Calculated properties

spinel Ni<sub>2</sub>GeO<sub>4</sub>, temperature: 600 by Boltzmann equation in PET-OMat, on a structure that the potential relaxed and DFT didn't → average phonon broadening relative to mode frequency at 600 K from the BTE with a machine-learning force field 2.43 %, off-diagonal share of the lattice thermal conductivity at 600 K in an MLIP-based BTE calculation 4.99 %, relative weight of the four-phonon channel in the scattering of phonons that carry heat, from MLIP-based Boltzmann transport at 600 K 6.2 %, phonon mean-free-path at a normalised accumulated thermal conductivity of 0.5 at 600 K (Peierls–Boltzmann equation, ML interatomic potential) 44.5 nm